DFT results

PBEsol run on cadmium titanium silicide (CdTi2Si) (No. 166) finished: theoretical bandgap energy = 0.00 eV
AM05 run on ordered Mg0.5Zn1.5CoSn0.5Si0.5 (No. 156), periodic 2/2 multilayer (remark: doubtful: it includes the strain energy of another functional's geometry) finished: heat of formation = -0.12 eV/atom